DFT-r2SCAN run on amorphous InGaZnO4 of low density (4.75 g/cm³), O atom (bonded to 2 In and 1 Ga; 2.75 Å from the defect) at interstitial H (charge -1; as H on metal; nearest metals Ga at 1.7 Å, Zn at 1.7 Å, Zn at 3.4 Å, In at 3.6 Å and Zn at 3.6 Å) (remark: such values missed their lab check; a learned potential made the glass; usually not the lowest form at this charge) finished: C_Q(¹⁷O) = 3.85 MHz, EFG asymmetry parameter η = 0.79
HSE06 on r2SCAN geometries run on amorphous ternary oxide containing gallium and zinc in a mole ratio of 1 to 1, O atom (bonded to 2 Ga and 2 Zn at 1.91 to 2.25 Å), defect-free, quenched sample 2 (remark: such values missed their lab check; a learned potential made the glass) finished: C_Q(¹⁷O) = 2.50 MHz
DFT-r2SCAN run on a-InGaZnO (In:Ga:Zn = 10:1:1), O atom (bonded to 2 In and 1 Ga at 1.82 to 2.10 Å), defect-free, quenched sample 2 (remark: such values missed their lab check; a learned potential made the glass) finished: C_Q(¹⁷O) = 5.12 MHz, EFG asymmetry parameter η = 0.12
HSE06 on r2SCAN geometries run on amorphous In-Ga-Zn oxide (In:Ga:Zn = 4:2:3), O atom (bonded to 2 In and 1 Ga at 1.84 to 2.19 Å), defect-free, quenched sample 6 (remark: such values missed their lab check; a learned potential made the glass; the sign means little, as η is near 1) finished: C_Q(¹⁷O) = 4.94 MHz
HSE06 on r2SCAN geometries run on a-InGaZnO (In:Ga:Zn = 1:1:2), O atom (bonded to 2 In and 2 Zn; 3.54 Å from the defect) at interstitial H (charge -1; as H on metal; nearest metals Zn at 1.7 Å, Zn at 1.7 Å, Zn at 2.7 Å, In at 2.9 Å and Zn at 3.0 Å) (remark: such values missed their lab check; a learned potential made the glass; usually not the lowest form at this charge) finished: C_Q(¹⁷O) = 4.57 MHz
LAK on r2SCAN geometries run on a-InGaZnO (In:Ga:Zn = 2:2:1), O atom (bonded to 2 In and 1 Ga; 3.66 Å from the defect) at interstitial H (charge -1; as H on metal; nearest metals In at 1.9 Å, In at 2.0 Å, Ga at 2.6 Å, Ga at 3.1 Å and In at 3.1 Å) (remark: such values missed their lab check; a learned potential made the glass; usually not the lowest form at this charge) finished: C_Q(¹⁷O) = 4.17 MHz
DFT-r2SCAN run on a-InGaZnO (In:Ga:Zn = 5:1:3), O atom (bonded to 3 In at 2.04 to 2.09 Å), defect-free, quenched sample 3 (remark: such values missed their lab check; a learned potential made the glass) finished: C_Q(¹⁷O) = 4.39 MHz, EFG asymmetry parameter η = 0.33
HSE06 on r2SCAN geometries run on amorphous In-Zn oxide (In:Zn = 1:1), O atom (bonded to 4 In; 3.83 Å from the defect) at interstitial H (charge +1; as a hydroxyl; nearest metals Zn at 2.4 Å, Zn at 2.6 Å, In at 2.6 Å, In at 2.8 Å and In at 3.0 Å) (remark: such values missed their lab check; a learned potential made the glass; the sign means little, as η is near 1) finished: C_Q(¹⁷O) = -2.03 MHz
LAK on r2SCAN geometries run on glassy In2O3, O atom (bonded to 4 In; 3.09 Å from the defect) at interstitial H (charge +1; as a hydroxyl; nearest metals In at 2.6 Å, In at 2.6 Å, In at 2.6 Å, In at 3.1 Å and In at 3.5 Å) (remark: such values missed their lab check; a learned potential made the glass) finished: C_Q(¹⁷O) = 3.02 MHz
DFT-r2SCAN run on a-InGaZnO (In:Ga:Zn = 1:2:1), O atom (bonded to 2 Ga and 1 Zn; 3.20 Å from the defect) at interstitial H (charge -1; as a hydroxyl; nearest metals Ga at 2.3 Å, Zn at 2.3 Å, In at 2.6 Å, Ga at 2.8 Å and Ga at 3.0 Å) (remark: such values missed their lab check; a learned potential made the glass; it may ionize in a larger cell; metals trap two of the electrons, and in HSE06 such forms are almost never as stable as charge +1) finished: C_Q(¹⁷O) = 5.61 MHz, EFG asymmetry parameter η = 0.33
DFT-r2SCAN run on a-InGaZnO (In:Ga:Zn = 3:1:1), O atom (bonded to 2 In and 2 Zn; 3.41 Å from the defect) at an O vacancy (charge 0; the missing O was bonded to 3 In and 1 Ga; nearest metals In at 1.7 Å, Ga at 1.7 Å, In at 2.6 Å, In at 2.8 Å and In at 3.5 Å) (remark: such values missed their lab check; a learned potential made the glass; the sign means little, as η is near 1) finished: C_Q(¹⁷O) = -2.96 MHz, EFG asymmetry parameter η = 0.94
LAK on r2SCAN geometries run on amorphous Ga-Zn oxide (Ga:Zn = 1:5), O atom (bonded to 4 Zn at 1.91 to 1.97 Å), defect-free, quenched sample 1 (remark: such values missed their lab check; a learned potential made the glass) finished: C_Q(¹⁷O) = 0.77 MHz
HSE06 on r2SCAN geometries run on a-InGaZnO (In:Ga:Zn = 1:3:2), O atom (bonded to 4 Zn; 3.80 Å from the defect) at interstitial H (charge +1; as a hydroxyl; nearest metals Ga at 2.5 Å, Zn at 2.6 Å, Zn at 2.6 Å, Zn at 2.7 Å and Zn at 2.7 Å) (remark: such values missed their lab check; a learned potential made the glass) finished: C_Q(¹⁷O) = -2.08 MHz
HSE06 on r2SCAN geometries run on a-InGaZnO (In:Ga:Zn = 2:1:2), O atom (bonded to 3 In and 1 Zn; 3.03 Å from the defect) at an O vacancy (charge 0; the missing O was bonded to 2 Ga and 1 Zn; nearest metals Ga at 1.4 Å, Ga at 1.7 Å, Zn at 2.0 Å, Zn at 3.0 Å and In at 3.2 Å) (remark: such values missed their lab check; a learned potential made the glass) finished: C_Q(¹⁷O) = 3.60 MHz
LAK on r2SCAN geometries run on amorphous In-Zn oxide (In:Zn = 1:3), O atom (bonded to 4 Zn at 1.99 to 2.13 Å), defect-free, quenched sample 1 (remark: such values missed their lab check; a learned potential made the glass; the sign means little, as η is near 1) finished: C_Q(¹⁷O) = -2.57 MHz
LAK on r2SCAN geometries run on amorphous In-Ga-Zn oxide (In:Ga:Zn = 3:2:1), O atom (bonded to 3 In and 1 Zn; 3.55 Å from the defect) at interstitial H (charge -1; as a hydroxyl; nearest metals Ga at 2.4 Å, Zn at 2.6 Å, In at 2.7 Å, Ga at 2.8 Å and In at 2.9 Å) (remark: such values missed their lab check; a learned potential made the glass; it may ionize in a larger cell; metals trap two of the electrons, and in HSE06 such forms are almost never as stable as charge +1) finished: C_Q(¹⁷O) = 2.88 MHz